Simulation summary

compound, space group, case, theory, result
Na2InAlSeS3, P1, -, r²SCAN, lowest optical-branch frequency at the BZ center (negative for an imaginary mode) 74.18 cm^-1; average ε∞ 4.164; direction-averaged n(0) 2.041
H3BOF4, P-1, -, PET-OMAD-S+D3(BJ) (machine-learned potential), lowest optical-branch frequency at the BZ center (negative for an imaginary mode) 53.34 cm^-1
Cu3Ti, Fm-3m, -, WC, lowest optical-branch frequency at the BZ center (negative for an imaginary mode) 179.4 cm^-1
W4S5Se3, P3m1, at 1.5 GPa, r²SCAN+D3(BJ), lowest optical-branch frequency at the BZ center (negative for an imaginary mode) 19.87 cm^-1